DFT results

| Crystal | Space group | Case | Functional | Remark | Result | lab value |
|---|---|---|---|---|---|---|
| GaAlSb2 | R3m | Cd on Ga's site | a hydrogen-like model (on r²SCAN's band mass) | a hydrogen-like estimate | defect's acceptor level, above the valence-band top 0.03 eV; defect's deepest level, from the nearer band edge 0.03 eV | - |
| NiAs-type BaO | P63/mmc | - | r²SCAN+rVV10 | - | density 6.30 g/cm³; energy above competing phases 9 meV/atom; cohesive energy 5.36 eV/atom | BaO (Fm-3m): cohesive energy = 5.09 eV per atom; BaO (rock salt, Fm-3m): density = 5.992 g/cm³ (298 K, X-ray density) |
| VSi7As8S8 | P1 | - | r²SCAN+rVV10 | the magnetic order is undecided | largest atomic moment 1.00 μB; magnetisation 0.02 T; lead of parallel spins over the best other order -2 meV per magnetic atom | - |
| BiInO3 | R3c | - | r²SCAN+rVV10 | - | net magnetic moment 0.00 μB/atom | - |
| Sc4SiS2 | R-3m | - | r²SCAN+rVV10 | - | shear modulus 27 GPa; Young's modulus 74 GPa | - |
| CuZn2InSe4 | I-42m | (110) surface | r²SCAN+rVV10 | - | semilocal electron affinity 4.57 eV; semilocal ionisation energy 5.30 eV | - |
| Zr7Pt10 | Cmce | interstitial N atom | r²SCAN | - | binding energy of one added N atom 0.46 eV; volume that one added N atom takes up 6.6 Å³; change of the cell's net moment with one N atom added 0.00 μB | - |
| Cu2FeO4 (013) | Imma | - | r²SCAN+U+rVV10 | may be polar | surface energy 1.32 J/m2 | - |
| wolframite-type indium orthovanadate (010) | - | - | r²SCAN | - | adsorption energy of whole H2 in r2SCAN -0.07 eV | - |
| CaTi2SnO6 | Pmc21 | - | the study of doping limits (r²SCAN, against HSE06's band edges) | - | p-type doping limit above the valence-band top 0.63 eV; n-type doping limit below the conduction-band bottom 1.08 eV | - |
| Sr7ZnAl16Si16O64 | P1 | - | LDA | - | density 3.13 g/cm³; energy above competing phases 33 meV/atom | - |
| CdAs2O6 (cadmium metaarsenate) | P-31m | (10-12) face, on: cation | r²SCAN | - | adsorption energy of NH3 on a metal or metalloid ion -1.39 eV | - |
| ordered CuIn0.5Al0.5S2 | I-4 | - | HSE06 | - | calculated least direct gap 2.11 eV; density 4.11 g/cm³; energy above competing phases 3 meV/atom | - |
| ilmenite-type NiMnO3 | - | - | r²SCAN+U | - | density 5.67 g/cm³; energy above competing phases -43 meV/atom | - |
| Cr11Si24As | F222 | - | r²SCANh | - | formation energy 0.05 eV/atom | - |
| chalcopyrite magnesium silicon arsenide | - | - | r²SCAN | - | binding energy of a hydrogen-like acceptor 42.4 meV; orbital radius of a hydrogen-like acceptor 15.4 Å; binding energy of a hydrogen-like donor 42.4 meV; orbital radius of a hydrogen-like donor 15.7 Å; static permittivity that screens a point charge 10.8 | - |
| ordered TiGe0.25Si0.75 | P21/m | interstitial Ni atom | r²SCAN | - | binding energy of one added Ni atom -1.11 eV; volume that one added Ni atom takes up 13.2 Å³; change of the cell's net moment with one Ni atom added 0.00 μB | - |
| Co4Ir3 | Immm | - | r²SCAN | 65% if the elements aren't told apart | share of the equilibrium shape on its main form of face 38 % | - |
| Sc3Rh4Ga | R-3m | (01-18) surface | the study of adsorption in HSE06+D4 (starting from r²SCAN's structures) | - | adsorption energy of O by HSE06+D4 -2.01 eV | - |
| NaTc12Br25 | P-1 | - | r²SCAN+rVV10 | - | net magnetic moment 0.00 μB/atom | - |
| La2Y2O | P4/mmm | (111) surface | r²SCAN+rVV10 | - | work function 3.33 eV | - |
| CuHg2InS4 | I-4 | - | r²SCAN+rVV10 | - | net magnetic moment 0.00 μB/atom | - |
| BiRu2O7 | I212121 | - | r²SCAN | - | volume 13.2 Å³/atom | - |
| TlNi3O6 | C2/m | - | r²SCAN | - | shear modulus 53 GPa; Young's modulus 139 GPa | - |